At the r2SCAN+rVV10 level, vacancy-ordered double perovskite rubidium hexachlorotitanate(IV) (at 300 kelvin) shows a lattice heat conductivity of 0.72 W m⁻¹ K⁻¹, a κ_L (isotopically pure) of 0.73 W m⁻¹ K⁻¹, a lattice thermal conductivity at a grain size of 100 nm of 0.65 W m⁻¹ K⁻¹, a thermal diffusivity α (lattice only) of 0.49 mm²/s, a volumetric heat capacity at constant volume of 1.47 MJ/(m³ K) and an anharmonic phonon linewidth as a percentage of phonon frequency (weighted by heat capacity) of 7.0. According to r2SCAN+rVV10, CsTbZnSe₃ (space group Cmcm, orthorhombic) (at 300 kelvin) has a phonon thermal conductivity along the a axis of 2.5 W m⁻¹ K⁻¹, a phonon thermal conductivity along b of 0.66 W m⁻¹ K⁻¹ and a lattice thermal conductivity along the c axis of 1.4 W m⁻¹ K⁻¹. At the r2SCAN+rVV10 level, BaCaMgSb2 (space group Cmc21) (at 600 K) shows a phonon thermal conductivity along the a axis of 1.3 W m⁻¹ K⁻¹, a phonon thermal conductivity along b of 1.0 W m⁻¹ K⁻¹ and a lattice thermal conductivity along the c axis of 0.82 W m⁻¹ K⁻¹. According to r2SCAN+rVV10, Sr₂ZnBiP (space group P2₁/m, monoclinic) (at 600 kelvin) has a lattice heat conductivity of 0.91 W m⁻¹ K⁻¹, a κ_L (isotopically pure) of 0.91 W m⁻¹ K⁻¹, a lattice thermal conductivity at a grain size of 100 nm of 0.72 W m⁻¹ K⁻¹, a thermal diffusivity α (lattice only) of 0.68 mm²/s, a volumetric heat capacity at constant volume of 1.34 MJ/(m³ K) and an anharmonic phonon linewidth as a percentage of phonon frequency (weighted by heat capacity) of 3.9.